According to BEEF-vdW, Si_Ge (7-fold site) in Ge3 Ni2 Zr1 in I4/mmm, #139 (substituted fraction x = 1/12) has a density of states within about 0.4 eV of the Fermi level of 0.416 states/eV per atom. According to LDA, the (010) face of Au1 Se3 Sr1 Y1 in P21/m, #11 (film 10.2 angstroms in thickness) has a computed band gap of 1.2 eV. At the MACE-MPA-0 (machine-learned potential) level, Zn_In in Cu4 In1 Mg1 in F-43m, #216 (substituted fraction x = 1/4) shows a substitution energy of 0.3 eV. According to r2SCAN+SOC, the (010) face of Ge2 Pd2 Pt1 in Cmc21, #36 (film 20.4 angstroms in thickness) has a work function of 4.6 eV. At the PBEsol level, the (010) face of ordered Hf0.5Zr0.5WC2 in C2/m, #12 (film 7.9 angstroms in thickness) shows a surface energy of 3.2 J/m². According to WC, the (11-20) surface of TiVMo2N4 in P-6m2 (7.0 Å film) has a computed band gap of 0.0 eV. According to r2SCAN, the (110) surface of TiNi3Zn2 in P4/mmm (7.7 Å film) has a work function of 4.4 eV. According to MACE-MPA-0 (machine-learned potential), Ru2 Si2 Zr1 in I4/mmm, #139 has a shear modulus (Hill average) of 76.31 GPa, a Young's modulus (Hill average) of 202.6 GPa, an elastic constant C11 of 286.4 GPa, an elastic constant C12 of 141.2 GPa, an elastic constant C13 of 145.3 GPa and an elastic constant C33 of 333.4 GPa.